DFT results

r²SCAN gives Hf2O (P-3m1) a calculated density of 13.49 g/cm^3, a cohesive energy E_c of 7.04 eV per atom and a N(E_F) of 0.214 per eV per atom.
r²SCAN predicts that Ni2SbTe2 (P6_3/mmc, hexagonal) has an E_f of -0.3 eV per atom.
PySCF (B3LYP, small basis) gives BCl3 at 200 °C a TS energy on the oxide surface of 0.41 eV, a reaction energy on oxide of -0.56 eV, a common logarithm of the selectivity for the oxide surface of -2.89 and a log₁₀ of the coated fraction of the slower-reacting surface of -2.41.
a learned potential, on slabs that it relaxed and DFT didn't gives PbFCl-type GdOCl an area-weighted surface energy of the Wulff shape (MLIP-relaxed slabs, no DFT relaxation) of 0.62 J m⁻², an area fraction of the dominant facet family in the Wulff shape (MLIP-relaxed slabs, no DFT relaxation) of 54 %, a flatness of the Wulff construction from slabs optimized with a machine-learned interatomic potential and not with DFT of 2.9, an equilibrium morphology elongation (slabs optimised with an ML potential, not with DFT) of 1 and an ECS sphericity from MLFF-relaxed slabs without DFT relaxation of 0.77.
r2SCAN+rVV10 gives the BaUO4(100) surface (P2_1/c, monoclinic) an E_surf of 0.9 J m⁻².
r²SCAN gives YThAu2 (Amm2, orthorhombic) a V/N of 25 Å3/atom.
GGA-PBEsol predicts that SrSi4O9 (P-6c2, hexagonal) has a calculated density of 3.42 g/cm^3.
r²SCAN predicts that LiCdAlF6 (P-31c) has a net magnetization of 0.0 μB/atom.
r2SCAN+rVV10 gives the (0001) surface of beta-GaSe (P63/mmc) an E_surf of 0.1 J m⁻².
HSE gives KCdAs (P4/nmm) a theoretical electronic band gap of 0.8 eV.
HSE gives Ta3Ru2CuSn3 (Cc, monoclinic) a theoretical lowest direct bandgap of 1.06 eV.
r2SCAN+rVV10 predicts that Li3N (Pm-3m, cubic) has an E_f of -0.4 eV per atom. Experimentally, Li3N (P6/mmm) has a formation enthalpy of -164.6 kJ/mol (298 K).
r²SCAN gives Pb3ZnTiGe4O14 (C2) a calculated density of 6.58 g/cm^3 and a cohesive energy E_c of 4.91 eV per atom.
GGA-PBEsol gives 3.2 um 4H-Al3GaN4 (dopant conc. 2E+15 cm-3) a mixing energy relative to the binary end members of 12.8 meV/atom.
r²SCAN gives CaMgSc2O5 (Cmcm, orthorhombic) a net magnetization of 0.0 μB/atom.
HSE gives Ca5Sb3F (Pnma, orthorhombic) a theoretical electronic band gap of 1.6 eV.
r²SCAN predicts that the Zr3Ni(011) surface (Cmcm, orthorhombic) (no spin) has a work function φ of 3.7 eV.
VASP (PBEsol, Makov-Payne) predicts that fourfold-coordinated vacancy adjacent to Sn in HfO2 at Δμ(O) = −3 eV has a relaxation energy for the first trapped electron of 1.39 eV and a U parameter of the defect centre of -0.494 eV.
r²SCAN predicts that HoAl2 (P6/mmm, hexagonal) has a calculated density of 5.92 g/cm^3 and a N(E_F) of 0.361 per eV per atom. Experiment gives HoAl2 (Fd-3m) a density of 6.095 g/cm³ (X-ray density).
RPBE predicts that the (0001) surface of LaPd2Al3 (P6/mmm) has a RPBE dissociative adsorption energy of CH4 (adjacent fragments) of 1.02 eV.
r²SCAN gives CaFeIrSi2 (I-4m2, tetragonal) (no spin) a V/N of 16 Å3/atom.
Our DFT code (rVV10) predicts that Zr in STF-type silica with 2 Ge has a H2O binding energy of 78.7 kJ mol⁻¹, a calculated density of 1.92 g/cm^3 and a PLD of 4.6 Å.
r2SCAN+rVV10 predicts that CaBe2P2 (P-3m1, trigonal) has a theoretical lowest direct bandgap of 1.72 eV.
the study of a defect (r2SCAN, against HSE06's band edges, with one trapped carrier's self-interaction removed) gives interstitial H in ScWN3 (R-3) a ΔH_f of the defect at E_F = E_VBM + E_g/2 in its most favorable growth limit of 0.27 eV.
r²SCAN predicts that LaNiGaGe2 (I4mm, tetragonal) has a V/N of 19 Å3/atom.
r2SCAN+rVV10 predicts that PbMg2I6 (P-3m1, trigonal) (remark: without LO-TO splitting) has a top zone-centre optical mode of 275 cm^-1.
an independent-particle absorption spectrum (r2SCAN, shifted to HSE06's gap) gives rhombohedral LaAlO3 (R-3c) (gap: HSE06, wavelength: 589, thickness: 500) a theoretical absorption onset relative to the band gap of 0.50 eV, a polarization-dependent absorption edge shift of 0.13 eV, an α at λ = 589 nm of 0.00 per μm, a maximum theoretical power conversion efficiency (PCE) of a solar absorber layer 500 nm thick of 0.0 %, a RI at 589 nm of 2.05 and a birefringence at 589 nm of 0.012. Measurements on it find a refractive index of 2 (single crystal, at 611 nm).
HSE (33% exact exchange) defect energies with PBEsol corrections in mass action predicts that zinc-doped GaAs with a dopant concentration of 10^16.6 cm⁻³, annealed at 450 °C after growth at 600 °C, an anion share of 0.5 and a hydrogen partial pressure of 10^−1 bar has a log10 of the free hole concentration p in cm⁻³ of 16.59.
VASP (PBEsol with hybrid band edges) predicts that CdTe with 10^16.8 phosphorus dopant atoms per cubic centimetre, synthesized at 485 °C with the anion share set to 0.42 has a log10 of the free hole concentration p in cm⁻³ of 16.73, a log₁₀ solid solubility (cm⁻³) of 16.49 and a supersaturation of the dopant of 0.0909 eV.
r2SCAN+rVV10 predicts that the Mg2Zr3(0001) surface (P-3m1, trigonal) has an E_surf of 1.0 J m⁻².
GGA-PBE gives millerite (NiS) (R3m) an E_f of -0.4 eV per atom. As measured, it has a formation enthalpy of -82 kJ/mol (millerite, 298.15 K).
r²SCAN gives Cu2ZrGeS4 (Pm, monoclinic) a V/N of 19 Å3/atom.